r²SCAN+U predicts that Ca2Co3O8 (P63mc, No. 186) has a shear modulus of 32.4 GPa, an elastic modulus of 90.2 GPa, a Poisson's ratio (μ) of 0.39, a mass density of 4.25 g/cm³, a bulk modulus under hydrostatic loading of 138 GPa and a universal anisotropy index (5G_V/G_R + K_V/K_R − 6) of 0.63. r²SCAN predicts that YZrRu4 (F-43m) has an incompressibility of 205 GPa. HSE predicts that ordered FeTe0.5S1.5 (Pm, No. 6) has a calculated band gap of 0.0 eV. r²SCAN gives Zr3S (Cmcm, No. 63) a ⟨V_Bader⟩(Zr) of 19.3 Å3 and a ⟨V_Bader⟩(S) of 20.4 Å3. r²SCAN predicts that Ba4YNp3O12 (C2/m, No. 12) has a shortest Np–O distance of 2.10 Å, a shortest Y–O distance of 2.25 Å and a shortest Ba–O distance of 2.68 Å. r²SCAN+U gives Cu2CoFe3(PO4)6 (R3, No. 146) a shortest P–O distance of 1.51 Å, a shortest Co–O distance of 1.90 Å, a shortest Fe–O distance of 1.91 Å and a shortest Cu–O distance of 2.08 Å. r²SCAN predicts that TaNiPdPt (I-4m2, No. 119) has a heat of formation of -0.5 eV atom⁻¹. r²SCAN predicts that YPd2Al2 (I4/mmm, No. 139) has an electronic density of states at the Fermi level N(E_F) of 0.53 per eV per atom. r²SCAN predicts that Nb5Mn3 (P4/mmm, No. 123) has an incompressibility of 215 GPa. r²SCAN+U predicts that CuCrSbO6 (P42nm, No. 102) has an elastic constant C11 of 270 GPa, an elastic constant C12 of 189 GPa, an elastic constant C13 of 154 GPa, an elastic constant C33 of 429 GPa, an elastic constant C44 of 73.4 GPa and an elastic constant C66 of 204 GPa. r²SCAN gives CaMg4Zn2 (P42/mnm, No. 136) a Zn 3d orbital occupancy per atom of 10 and a normalized first moment of the occupied Zn 3d projected density of states about E_F of -7.45 eV. r²SCAN gives cobalt distannide (I4/mcm, No. 140) a ⟨V_Bader⟩(Co) of 13.7 Å3 and a ⟨V_Bader⟩(Sn) of 20.4 Å3.